compound	space group	functional	result
Y₃FeC	Cmcm	GGA-PBE	cell volume per atom 21.3 A^3/atom
KMnTe2	I-4m2	r2SCAN+rVV10	heat of formation -0.72 eV per atom
Rb3Pt2Sc3S10	Cm	r2SCAN+rVV10	calculated band-gap energy 1.09 eV
Al₃V(OH)₁₂	P1	r²SCAN	cell volume per atom 7.0 A^3/atom
ZnBe₂WN₄	P4̄2m	r²SCAN	heat of formation -0.72 eV per atom
BiBO3	R3	HSE06	calculated direct band gap 5.00 eV
Y₂ScB₄N	R3m	r²SCAN	crystal density 4.87 g/cm3; ΔE vs. competing phases 72 meV/atom; cohesive energy E_c 6.22 eV per atom; N(E_F) 0.24 per eV per atom
BaHgGeTe₄	I4̄	r2SCAN+rVV10	magnetic moment per atom 0.00 μ_B/atom
CuMn(TeO3)2	P21/c	r²SCAN	maximum spin polarization of the current over all directions 0.0 %; maximum altermagnetic spin splitting 0.00 eV; mean altermagnetic spin-splitting energy ⟨ΔE⟩ 0.000 eV; energy by which the lowest altermagnetic ordering is favored over its best non-AM competitor -0.4 meV per magnetic atom
NiMo2O7	R-3	GGA-PBE	magnetic moment per atom 0.20 μ_B/atom
WSeS	P3̄m1	r2SCAN+rVV10	magnetic moment per atom 0.00 μ_B/atom
Rb₂OsO₄	C2/m	GGA-PBE	magnetic moment per atom 0.00 μ_B/atom
LaSc(BO₃)₂	R3̄	r2SCAN+U	magnetic moment per atom 0.00 μ_B/atom
Zr6CoCd2	P-62m	GGA-PBE	magnetic moment per atom 0.00 μ_B/atom
CuAlGeSe₄	I4̄	HSE06	heat of formation -0.60 eV per atom
CsB₂F₇	C2	GGA-PBE	cell volume per atom 18.0 A^3/atom